CoGaGe [F-43m] by PET-OMat-S (machine-learned potential) -> longitudinal sound speed in the polycrystalline material 4.694 km/s, polycrystalline shear wave velocity 2.249 km/s, θD^el 304.7 K
Ba2HgO2Br2 [C2/m], -1.2% uniaxial deformation along [001] by r²SCAN+D4 (remark: without LO-TO splitting) -> highest phonon wavenumber at q = 0 (without LO–TO splitting) 582 cm⁻¹
Pt2AgAu5 [I4/mmm], -3% uniaxial deformation along [110] by HSE -> density of states within about 0.2 eV of the Fermi energy 0.275 states/eV per atom, E_strain 3.714 meV atom⁻¹, axial stress under uniaxial loading (tensile positive) -2.023 GPa
ReSn4 [I4/mmm] by HSE12s -> cell volume per atom 24.6 Å³/atom
Al2AsP [R3m] by HSE -> theoretical direct gap Eg,dir 3.002 eV
VIrCo [P63/mmc], -0.75% equibiaxial strain in (0001) by LDA -> cell volume per atom 11.8 Å³/atom
TiMo5RuAg [Pmm2] by GGA-PBEsol -> θD^el 384.8 K
HfNbMo2 [Pm] by r²SCAN -> intrinsic resistivity at 300 K 17.6 μΩ cm
Zn5S4Se [I-4] by GGA-PBEsol -> ΔEf -0.79 eV/atom
TiTaW2 [Pmmm] by EAM (force field) (remark: without LO-TO splitting) -> highest phonon wavenumber at q = 0 (without LO–TO splitting) 282 cm⁻¹
YCo2Ge2 [Fmmm] by HISS -> cell volume per atom 15.2 Å³/atom
MoHgInF6 [P312], lattice parameters set to MoZnInF6 values by HISS -> theoretical band gap 2.56 eV
K2MnI5Br [I4mm], lattice parameters set to Rb2MnI5Br values by PET-OMat-S (machine-learned potential) (remark: without LO-TO splitting) -> highest phonon wavenumber at q = 0 (without LO–TO splitting) 231 cm⁻¹
CaAl2TiO6 [R3] by HSE12 -> theoretical band gap 5.48 eV
Ca4AlGa3O10 [Fmm2] by GGA-PBEsol (remark: without LO-TO splitting) -> highest phonon wavenumber at q = 0 (without LO–TO splitting) 773 cm⁻¹
Li2HgSnSeTe3 [Cm], +2.4% uniaxial deformation along [010] by HSE -> theoretical direct gap Eg,dir 1.140 eV, E_strain 2.392 meV atom⁻¹, axial stress under uniaxial loading (tensile positive) 1.022 GPa
GaAl2N3 [P63mc], external pressure of 4 GPa by r²SCAN -> relative change in volume ΔV/V0 -1.834 %
VSe (vanadium monoselenide) [P-6m2] by r²SCAN -> density of states within about 0.2 eV of the Fermi energy 0.866 states/eV per atom, mean magnitude of the group velocity on the Fermi surface 3.020 10⁵ m/s, GH 98.71 GPa, modulus of elasticity (Hill average) 241.1 GPa, elastic constant C11 243.6 GPa, elastic constant C12 74.91 GPa
LiSbAs2 [I-42d] by HISS -> cell volume per atom 26.0 Å³/atom
Cs2SrSnCl6 [Fm-3m] by LDA -> theoretical direct gap Eg,dir 3.369 eV
LiAgB2O4 [I-4] by RPA@r²SCAN -> ΔEf -2.00 eV/atom
In2As2STe5 [R3m], lattice parameters set to Bi2As2STe5 values by rVV10 -> lowest ω_opt(Γ) (< 0 if imaginary) -38.38 cm⁻¹
NaVCl3 [P63/mmc] by HSE (remark: not the ground state; without LO-TO splitting) -> highest phonon wavenumber at q = 0 (without LO–TO splitting) 343 cm⁻¹
ZrAgGa [C2/m] by GGA-PBEsol -> intrinsic resistivity at 300 K 40.7 μΩ cm
AgAuSn2 [P4/mmm] by SCAN+rVV10 -> density of states within about 0.2 eV of the Fermi energy 0.406 states/eV per atom
NaSr2InBr6 [R3] by r²SCAN -> cell volume per atom 36.7 Å³/atom
wurtzite beryllium sulfide, +1.5% equibiaxial strain in (11-20) by SevenNet-l3i5+D3(BJ) (machine-learned potential) -> cell volume per atom 14.4 Å³/atom
9R perovskite barium metasilicate, -1.5% uniaxial deformation along [1-100] by HSE -> theoretical band gap 5.45 eV
Na2HOBr [P21/m] by OFR2 -> cell volume per atom 16.0 Å³/atom
Zr4N3O [Cmmm] by GGA-PBEsol (remark: without LO-TO splitting) -> highest phonon wavenumber at q = 0 (without LO–TO splitting) 609 cm⁻¹
B2PAs [Pmc21], -1.2% equibiaxial strain in (001) by PET-OMat-S (machine-learned potential) -> lowest ω_opt(Γ) (< 0 if imaginary) 139.6 cm⁻¹
Ta4ZnGeC2 [P-6m2], lattice parameters set to V4ZnGeC2 values by TM -> density of states within about 0.2 eV of the Fermi energy 0.423 states/eV per atom